Simulation summary

## cubic RbKTiCl6 [F-43m]
rSCAN results
remark: doubtful: it includes the strain energy of another functional's geometry
alloy formation enthalpy from the Fm-3m parent compounds K2TiCl6 and Rb2TiCl6: 1.052 meV atom⁻¹